First-principles data

formula  symmetry  functional  result
monoclinic Cs2TlBr3  No. 12  r²SCAN+rVV10  electric field gradient (EFG) V_zz at thallium nuclei 1.18 ×10²¹ V/m²; quadrupole asymmetry parameter for thallium 0.39
PbGeO3  R-3  r2SCAN  electric field gradient (EFG) V_zz at lead nuclei -26.8 ×10²¹ V/m²; quadrupole asymmetry parameter for lead 0.49; electric field gradient (EFG) V_zz at germanium nuclei -4.42 ×10²¹ V/m²; quadrupole asymmetry parameter for germanium 0.67; magnitude of C_Q(Ge) 21.0 MHz; highest Ge NQR frequency 3.36 MHz
tetragonal Sc2InSn  No. 123  r2SCAN  electric field gradient (EFG) V_zz at scandium nuclei -1.25 ×10²¹ V/m²; quadrupole asymmetry parameter for scandium 0.87; magnitude of C_Q(Sc) 6.66 MHz; highest Sc NQR frequency 1.31 MHz; electric field gradient (EFG) V_zz at indium nuclei -17.5 ×10²¹ V/m²; quadrupole asymmetry parameter for indium 0.00
MnCo3C  Pm-3m  r2SCAN  electric field gradient (EFG) V_zz at manganese nuclei 0.00 ×10²¹ V/m²; electric field gradient (EFG) V_zz at cobalt nuclei -2.26 ×10²¹ V/m²; quadrupole asymmetry parameter for cobalt 0.00; magnitude of C_Q(Co) 22.9 MHz; highest Co NQR frequency 4.91 MHz; electric field gradient (EFG) V_zz at carbon nuclei 0.00 ×10²¹ V/m²
La4SbAsSe2  P2/m  r²SCAN+rVV10  electric field gradient (EFG) V_zz at antimony nuclei 1.59 ×10²¹ V/m²; quadrupole asymmetry parameter for antimony 0.30; magnitude of C_Q(Sb) 20.8 MHz; highest Sb NQR frequency 6.14 MHz; electric field gradient (EFG) V_zz at arsenic nuclei 1.13 ×10²¹ V/m²; quadrupole asymmetry parameter for arsenic 0.07
MgBe2As2  P-3m1  r2SCAN  electric field gradient (EFG) V_zz at magnesium nuclei -0.104 ×10²¹ V/m²; quadrupole asymmetry parameter for magnesium 0.00; magnitude of C_Q(Mg) 0.500 MHz; highest Mg NQR frequency 0.150 MHz; electric field gradient (EFG) V_zz at beryllium nuclei 0.064 ×10²¹ V/m²; quadrupole asymmetry parameter for beryllium 0.00
triclinic FrNpF6  No. 2  r²SCAN+U  electric field gradient (EFG) V_zz at francium nuclei 16.0 ×10²¹ V/m²; quadrupole asymmetry parameter for francium 0.08
La2Ga3  Cmce  r2SCAN  electric field gradient (EFG) V_zz at lanthanum nuclei -3.71 ×10²¹ V/m²; quadrupole asymmetry parameter for lanthanum 0.03; magnitude of C_Q(La) 18.5 MHz; highest La NQR frequency 3.96 MHz
hexagonal YZnGa  No. 194  r2SCAN  electric field gradient (EFG) V_zz at gallium nuclei 4.29 ×10²¹ V/m²; quadrupole asymmetry parameter for gallium 0.00; magnitude of C_Q(Ga) 17.7 MHz; highest Ga NQR frequency 8.87 MHz
Mg3Pd2Sn  Cmmm  r2SCAN  electric field gradient (EFG) V_zz at palladium nuclei 4.43 ×10²¹ V/m²; quadrupole asymmetry parameter for palladium 0.42; magnitude of C_Q(Pd) 70.7 MHz; highest Pd NQR frequency 20.5 MHz; electric field gradient (EFG) V_zz at tin nuclei 10.3 ×10²¹ V/m²; quadrupole asymmetry parameter for tin 0.60
monoclinic Pd2Pt3Ga2  No. 12  r2SCAN  electric field gradient (EFG) V_zz at palladium nuclei 2.40 ×10²¹ V/m²; quadrupole asymmetry parameter for palladium 0.31; magnitude of C_Q(Pd) 38.4 MHz; highest Pd NQR frequency 11.3 MHz; electric field gradient (EFG) V_zz at gallium nuclei 4.93 ×10²¹ V/m²; quadrupole asymmetry parameter for gallium 0.50
rhombohedral Ba2Pt5Au12  No. 166  r2SCAN  electric field gradient (EFG) V_zz at barium nuclei 1.87 ×10²¹ V/m²; quadrupole asymmetry parameter for barium 0.00; magnitude of C_Q(Ba) 10.6 MHz; highest Ba NQR frequency 5.32 MHz